First-principles data

Crystal; Symmetry; Case; Method; ¹⁴N isotropic hyperfine coupling constant [MHz]; b(¹⁴N) in A∥ = a + 2b [MHz]; ¹⁴N NQCC [MHz]; Voronoi spin population of the atom [electrons]
β-Si3N4; P63/m; vacancy of Si next to interstitial O, charge -3, spin 1/2, about Cs symmetry, nucleus: N with 2 Si at 1.61 to 1.62 Å, 3.65 Å from the atom with the most spin; PBEsol on HSE06 geometries; 11.9; 2.34; 0.93; 0.051